DFT results

MgHg2ZnTe4 in Pmm2 by SevenNet-0 (machine-learned potential) → lowest zone-centre optic mode frequency (negative when imaginary) 24.07 cm⁻¹
trigonal CdHgZnS3 in P3m1, trigonal, +2% biaxial strain in the (0001) plane, other dimensions held by Stillinger-Weber (force field) → lowest zone-centre optic mode frequency (negative when imaginary) 50.35 cm⁻¹
tetragonal InAl2P2As in I-4m2, tetragonal by PET-OMat-S (machine-learned potential) → lowest zone-centre optic mode frequency (negative when imaginary) 79.06 cm⁻¹
trigonal ordered Ge0.25Si0.75 in P3m1, trigonal, +1.2% biaxial strain in the (0001) plane by PBEsol → lowest zone-centre optic mode frequency (negative when imaginary) 80.27 cm⁻¹
chalcopyrite CuBS2, +2.4% biaxial strain in the (001) plane, other dimensions held by PBEsol → lowest zone-centre optic mode frequency (negative when imaginary) 93.52 cm⁻¹, mean electronic dielectric constant ε∞ 8.447, long-wavelength index of refraction (isotropic average) 2.906
wurtzite aluminum arsenide in P63mc, hexagonal, +0.75% uniaxial strain along [1-100] by CHGNet 0.3.0 (machine-learned potential) → lowest zone-centre optic mode frequency (negative when imaginary) 47.14 cm⁻¹
orthorhombic SrPbSbI in Pmm2, orthorhombic, on the lattice of SrPbAsI by PBE+D3(BJ) → lowest zone-centre optic mode frequency (negative when imaginary) -43.14 cm⁻¹
zirconium ditelluride, ultrathin sheet, +1.5% biaxial strain in its plane by PBE → lowest zone-centre optic mode frequency (negative when imaginary) 96.10 cm⁻¹
tetragonal ordered Cd0.5Hg0.5Se in P-4m2, tetragonal, +0.5% biaxial strain in the (001) plane by WC → lowest zone-centre optic mode frequency (negative when imaginary) 25.03 cm⁻¹
AlNbO4 in P-4m2 by PBE → lowest zone-centre optic mode frequency (negative when imaginary) 49.92 cm⁻¹
orthorhombic Be3SbBi in Pmm2, orthorhombic by PET-OMat-S (machine-learned potential) → lowest zone-centre optic mode frequency (negative when imaginary) -81.86 cm⁻¹
tetragonal Sr2CaTi2O7 in I4mm, tetragonal by MACE-MPA-0 (machine-learned potential) → lowest zone-centre optic mode frequency (negative when imaginary) -64.88 cm⁻¹
TaVN2 in Imm2 by PET-OMat-S (machine-learned potential) → lowest zone-centre optic mode frequency (negative when imaginary) 274.0 cm⁻¹
hexagonal ScAl3C3 in P63/mmc, hexagonal by BLYP → lowest zone-centre optic mode frequency (negative when imaginary) 60.60 cm⁻¹
orthorhombic hafnium germanate in P21212, orthorhombic by MACE-MPA-0+D3(BJ) (machine-learned potential) → lowest zone-centre optic mode frequency (negative when imaginary) 99.03 cm⁻¹
monoclinic Ta4NbMo3C4 in Pm, monoclinic by MACE-MPA-0 (machine-learned potential) → lowest zone-centre optic mode frequency (negative when imaginary) 78.17 cm⁻¹